r2SCAN gives As substituting for P in Hf4FeP (P4/mcc) (1 in 4) a DOS within ~0.4 eV of E_F of 0.837 states/eV per atom.
r2SCAN predicts that the (100) surface of SmCuSb2 (P4/nmm) (4.3 Å film) has a net magnetization of 1.46 μ_B/atom.
PBEsol predicts that ZnBeS2(100) surface (Pna21, #33) (9.3 Å film) has a surface energy of 0.56 J m⁻².
r²SCAN+D3(BJ) gives a neutral Ta vacancy defect (VTa) in Sn3Ta2Se10 (P-1, #2) (30-atom cell) an avg. 1NN radial relaxation around the defect (+ outward, − inward) of 0.027 Å and a maximum host-atom displacement Δr_max of 0.425 Å.
r2SCAN gives Co3Ir4Ru (P4/mmm, #123) a net magnetization of 0.93 μ_B/atom.
HSE06 predicts that Ag2MgGeTe4(100) surface (I-42m, #121) (6.3 Å film) has a calculated smallest valence-to-conduction band gap at the same k-point of 2.205 eV.
PET-OMat-S (machine-learned potential) predicts that GaNi8Sr4SiGe2 (Pm, #6) has a polycrystalline shear modulus in the Voigt-Reuss-Hill approximation of 25.56 GPa, a Hill-averaged Young's modulus of 67.23 GPa, a largest normal-mode wavenumber at the simulation cell's Brillouin-zone center of 364.9 cm⁻¹, an E_mix (ref. Sr2Ni4GaGe and Sr2Ni4SiGe, both P21/m) of 1.366 meV/atom, a Poisson's ratio (Voigt–Reuss–Hill average) of 0.315 and a polycrystalline longitudinal sound velocity of 4.059 km s⁻¹.
LDA predicts that Sc2Ni3Sn2 (R3m) has a DOS within ~0.4 eV of E_F of 0.683 states/eV per atom.